α-Si3N4, Cr dopant on a Si site (Cr_Si), site 6c at 0.08 0.51 0 | r2SCAN with HSE06 band edges | unpaired-spin count for q = +2: 0.00 | unpaired-spin count for q = +1: 1 | unpaired-spin count for q = 0: 2 | unpaired-spin count for q = -1: 3 | unpaired-spin count for q = -2: 4
4H-SiC, O-O pair (O_i–O_i) | HSE | (0/2−) transition level above the valence band: 2.37 eV | (0/2−) transition level below the conduction band: 0.77 eV
C15H12Br2N2O3 (Cc, no. 9), vacancy on the H sublattice (V_H), site 4a at 0.25 0.03 0.76 | r2SCAN+rVV10 with HSE06 band edges (remark: further charges may be stable) | unpaired-spin count for q = 0: 1 | unpaired-spin count for q = -1: 0.00
VGaO4(100) slab (I-4, no. 82), terminated by O over O and GaV, from the bulk band edges | r²SCAN | electron affinity (EA): 5.23 eV
HfZrO4 (P-1), N on O's site, site 2i at 0.43 0.17 0.34 | HSE (remark: further charges may be stable) | acceptor ionization energy (0/1−): 2.07 eV | (0/1−) acceptor level below the conduction band: 3.36 eV
Mn4NiO8(100) slab (C2/m, no. 12), terminated by O over NiMn2O2, from the bulk band edges | HSE | E_vac − E_VBM: 6.54 eV
LaV0.75As0.25O4 (P21/c), random alloy | r²SCAN | V/N: 13.9 A^3/atom
cubic Y2O3, Ca-H pair (Ca_Y–H_i) | HSE | total magnetic moment in charge state +1: 1 μB | total magnetic moment in charge state 0: 0 μB | total magnetic moment in charge state -2: 0 μB
(TaxV1−x)2GaC (x = 0.25) (P63/mmc, no. 194), substitutionally disordered alloy | r²SCAN | V/N: 12.4 A^3/atom
β-Ga2O3 (C2/m, no. 12), Ge-N pair (Ge_Ga–N_O) | r²SCAN | lowest obtained energy ΔE_min at 3.4 Å defect spacing and charge 0, measured from the closest-pair configuration: 0.46 eV | lowest obtained energy ΔE_min at 3.57 Å defect spacing and charge 0, measured from the closest-pair configuration: 0.49 eV | lowest obtained energy ΔE_min at 4.23 Å defect spacing and charge 0, measured from the closest-pair configuration: 0.44 eV | lowest obtained energy ΔE_min at 4.34 Å defect spacing and charge 0, measured from the closest-pair configuration: 0.41 eV | lowest obtained energy ΔE_min at 4.41 Å defect spacing and charge 0, measured from the closest-pair configuration: 0.50 eV
KLi2(OH)3 (P21/m), (10-1) surface, ending in H over KH | r2SCAN+rVV10 | outward displacement of the outermost H atoms relative to the slab centre: 0.18 Å
monoclinic HfO2 (P21/c, no. 14), C-La pair (C_O–La_Hf) | PBE0 (remark: the host may rearrange around C_O–La_Hf(+5); C_O–La_Hf(+5) may not be converged; the host may rearrange around C_O(+6); C_O(+6) may not be converged) | complex binding energy (positive if bound) for C_O^•••••• + La_Hf′ → (C_O-La_Hf)^•••••: 2.05 eV
AgAsS (Pnma), (100) surface, ending in Ag over S, from the bulk band edges | r²SCAN | electron affinity (EA): 4.56 eV
BaNb8O14 (Pbam), (110) surface, ending in Nb over 2 O, from the bulk band edges | r²SCAN | E_vac − E_VBM: 4.58 eV
NaCa2Si3O9H (P-1, no. 2), vacancy on the H sublattice (V_H) | r2SCAN with HSE06 band edges | emission linewidth at 300 K for electron capture by the 0 charge state: 0.82 eV
MgS (R3m), (11-20) surface, ending in MgS over MgS, from the bulk band edges | r²SCAN | E_vac − E_VBM: 6.83 eV
Al2Ag2Te3Se (C2, no. 5), vacancy on the Se sublattice (V_Se) | r2SCAN+rVV10 with HSE06 band edges | emission linewidth at 300 K for hole capture by the -1 charge state: 0.24 eV
YCoSn (Pnma), (001) surface, ending in Y over Sn | r²SCAN | local magnetic moment of the topmost Co atoms: 1.89 μB
Al2TeO6(100) slab (P42/mnm, no. 136), terminated by 3 O over Al2Te, from the bulk band edges | r²SCAN | electron affinity (EA): 5.72 eV
BaTeS3 (Pnma, no. 62), Co dopant on a Te site (Co_Te) | HSE | (2+/1+) double donor level above the valence band: 0.88 eV | (2+/1+) double donor level below the conduction band: 1.80 eV | (1+/1−) transition level above the valence band: 1.12 eV | (1+/1−) transition level below the conduction band: 1.56 eV | (1−/2−) double acceptor level above the valence band: 1.44 eV | (1−/2−) double acceptor level below the conduction band: 1.24 eV
Ni3Ti-type Pd3Ti(0001) slab, terminated by Pd3Ti over Pd3Ti | r²SCAN | E_vac − EF: 4.89 eV
trigonal Ga2FeS4(0001) slab, terminated by S over Ga, from the bulk band edges | HSE | E_vac − E_VBM: 5.30 eV
monoclinic CoBa2Si2O7(110) slab, terminated by O over O and Si | r2SCAN+U | surface formation energy: 0.73 J m⁻²
wurtzite-derived Zn2PN3(100) slab, terminated by Zn over N | r²SCAN | energy of the lowest unoccupied surface state below the CBM: 0.15 eV | mean in-plane tensile surface stress: 0.7 N/m